{"formula": "B4P2AsSb", "sg": "Cm", "xc": "GFN1-xTB (tight binding)", "incompressibility [GPa]": 149}
{"formula": "Y2ScInN4", "sg": "I4/mmm", "xc": "DFT (LDA)", "remark": "doubtful: it includes the strain energy of another functional's geometry", "ΔE relative to the I-4m2 configuration [meV per atom]": -0.931}
{"formula": "LaPb2TaO6", "sg": "R3", "case": "59% unlike-species pairs, R3 ordering", "xc": "DFT-PBEsol", "hole effective mass mh* harmonically averaged over directions [m_0]": 1.513, "energy per atom referenced to the R-3-ordered phase with 73% unlike pairs [meV per atom]": 17.29}
{"formula": "MgHfO3", "sg": "C2/m", "xc": "DFT-PBEsol", "mean atomic volume [Å^3/atom]": 12.3}